{"compound": "orthorhombic (Pca2_1) Hf0.5Zr0.5O2(001) ferroelectric capacitor with O-terminated RuO2(100) electrodes at zero bias", "system": "4 cation planes thick, ordered alloy, rutile RuO2 strained to fit the film, abrupt single-domain model, polarization counted from cubic fluorite, polarity named as it started, at the interface that the polarization points away from", "method": "r²SCAN+rVV10", "remark": "not checked against measurements; the film distorted out of its phase; the film reconstructed here", "surface density of contacts between the film's Zr and the electrode's O [per nm²]": 5.0, "d_min(Zr_film–O_electrode) [Å]": 2.11, "mean interfacial bond length between film Zr and electrode O [Å]": 2.28, "surface density of contacts between the film's Zr and the electrode's Ru [per nm²]": 8.8, "d_min(Zr_film–Ru_electrode) [Å]": 2.90, "mean interfacial bond length between film Zr and electrode Ru [Å]": 3.41}
{"compound": "polar o-phase (Pca21) ZrO2(001) capacitor with SrO-terminated SrVO3(001) top and bottom electrodes shorted together", "system": "8 cation planes thick, cubic perovskite SrVO3 strained to fit the film, abrupt single-domain model, polarization counted from cubic fluorite, at the interface that the polarization points toward", "method": "r²SCAN+rVV10", "remark": "not checked against measurements; the electrode is strained by up to 6.3%", "surface density of contacts between the film's Zr and the electrode's O [per nm²]": 7.5, "d_min(Zr_film–O_electrode) [Å]": 2.06, "mean interfacial bond length between film Zr and electrode O [Å]": 2.06, "surface density of contacts between the film's O and the electrode's Sr [per nm²]": 7.5, "d_min(O_film–Sr_electrode) [Å]": 2.46, "mean interfacial bond length between film O and electrode Sr [Å]": 2.46}
{"compound": "shorted SrMoO3(001)/PbZr0.5Ti0.5O3(001)/SrMoO3(001) MFM stack (tetragonal P4mm ferroelectric, SrO electrode termination)", "system": "17 cation planes thick, ending in (Zr,Ti)O2, ordered alloy, cubic perovskite SrMoO3 strained to fit the film, abrupt single-domain model, at the interface that the polarization points away from", "method": "r²SCAN+rVV10", "remark": "not checked against measurements", "surface density of contacts between the film's Zr and the electrode's O [per nm²]": 3.1, "d_min(Zr_film–O_electrode) [Å]": 2.26, "mean interfacial bond length between film Zr and electrode O [Å]": 2.26, "surface density of contacts between the film's Ti and the electrode's O [per nm²]": 3.1, "d_min(Ti_film–O_electrode) [Å]": 2.34, "mean interfacial bond length between film Ti and electrode O [Å]": 2.34}
{"compound": "a shorted capacitor of tetragonal (P4mm) PbTiO3 (001) between SrO-ended SrRuO3(001) electrodes", "system": "17 cation planes thick, ending in TiO2, cubic perovskite SrRuO3 strained to fit the film, abrupt single-domain model, with Zr in place of all the outermost cations at its top interface, polarized away from the top interface, at the interface that the polarization points away from", "method": "r²SCAN+rVV10", "remark": "not checked against measurements", "surface density of contacts between the film's Zr and the electrode's O [per nm²]": 6.6, "d_min(Zr_film–O_electrode) [Å]": 2.49, "mean interfacial bond length between film Zr and electrode O [Å]": 2.49, "surface density of contacts between the film's O and the electrode's Sr [per nm²]": 26.6, "d_min(O_film–Sr_electrode) [Å]": 2.59, "mean interfacial bond length between film O and electrode Sr [Å]": 2.59}
{"compound": "shorted SrRuO3(001)/BaTiO3(001)/SrRuO3(001) MFM stack (tetragonal P4mm ferroelectric, SrO electrode termination)", "system": "17 cation planes thick, ending in TiO2, cubic perovskite SrRuO3 strained to fit the film, abrupt single-domain model, with Zr in place of all the outermost cations at its top interface, polarized toward the top interface, at the interface that the polarization points toward", "method": "r²SCAN+rVV10", "remark": "not checked against measurements", "surface density of contacts between the film's Zr and the electrode's O [per nm²]": 6.4, "d_min(Zr_film–O_electrode) [Å]": 2.02, "mean interfacial bond length between film Zr and electrode O [Å]": 2.02, "surface density of contacts between the film's O and the electrode's Sr [per nm²]": 25.4, "d_min(O_film–Sr_electrode) [Å]": 3.13, "mean interfacial bond length between film O and electrode Sr [Å]": 3.13}